crystal  system  functional  remark  Ea for desorption of the gaseous product (Arrhenius, 250 °C) [eV]  log10 of the desorption rate constant of the gaseous product in s⁻¹ at 250 °C
(101)-oriented α-cristobalite SiO2 with single ≡Si–OH groups at a surface concentration of 4.9 nm⁻²  reaction O-H* + MoOCl4 → O-MoOCl3* + HCl, supercell area 1.63 nm², p_gas = 10 Pa  transition-state theory on rev-vdW-DF2//r2SCAN+rVV10  not checked against measurements  0.35  12.5